Simulation summary

| Compound | Space group | Method | Remark | Formation energy from the elements [eV per atom] |
|---|---|---|---|---|
| Co₃Pd | Pmmm | PW91 | doubtful: it includes the strain energy of another functional's geometry | 0.1 |
| Cl₆K₂PbSn | P4/mmm | WC | doubtful: it includes the strain energy of another functional's geometry | -1.4 |